First-principles data

| Compound | Space group | Theory | rms displacement of B along the a axis at 298 K [Å] | rms vibrational amplitude of B in the b direction at 298 K [Å] | 298 K rms displacement ⟨u_c²⟩^(1/2) of boron atoms [Å] | rms displacement of O along the a axis at 298 K [Å] | rms vibrational amplitude of O in the b direction at 298 K [Å] | 298 K rms displacement ⟨u_c²⟩^(1/2) of oxygen atoms [Å] |
|---|---|---|---|---|---|---|---|---|
| Ba$_3$Ge$_2$B$_6$O$_{16}$ | P-1 | r2SCAN | 0.078 | 0.078 | 0.074 | 0.095 | 0.099 | 0.098 |